Simulation summary

crystal & symmetry & case & functional & result \\
\hline
In$_{3}$Ga$_{2}$AlSb$_{6}$ & Cm, No. 8 & +1.5% isotropic strain within the (001) plane & MACE-MPA-0+D3(BJ) (machine-learned potential) & V/N 32.3 Å³/atom \\
PbSiGe2 & P3m1 & - & PET-OMat-S (machine-learned potential) & bulk modulus B 47 GPa \\
ordered SnSe$_{0.25}$Te$_{0.75}$ & C2/m, No. 12 & - & LDA & V/N 29.6 Å³/atom \\
Pb$_{2}$TlNbO$_{6}$ & Amm2, No. 38 & - & MACE-MPA-0 (machine-learned potential) & E$_{form}$ -1.67 eV per atom \\
Sn3Ge3N8 & R3 & - & PBE & theoretical density 6.023 g/cm³; average nearest-neighbour interatomic distance 1.911 Å; lattice parameter along the a axis 10.19 Å; unit-cell parameter c 6.313 Å; mean Sn-site bond distance (CN = 4) 2.038 Å \\
Ti$_{2}$PbC & P6$_{3}$/mmc, No. 194 & +1.5% biaxial strain in (0001), no Poisson relaxation & PBEsol & average nearest-neighbour interatomic distance 2.370 Å; minimum distance from Pb to its nearest neighbors 3.031 Å; longest center-to-vertex distance in the Pb coordination polyhedron 3.234 Å \\
Ti$_{4}$WN$_{5}$ & Immm, No. 71 & - & rev-vdW-DF2 & density of states within about 0.2 eV of the Fermi energy 0.441 states/eV per atom \\
Pt$_{3}$NiGe$_{2}$Si$_{2}$ & Pm, No. 6 & +3% shear, axes [010] and [100] & PBEsol & average nearest-neighbour interatomic distance 2.406 Å; minimum distance from Ge to its nearest neighbors 2.421 Å; longest center-to-vertex distance in the Ge coordination polyhedron 2.841 Å \\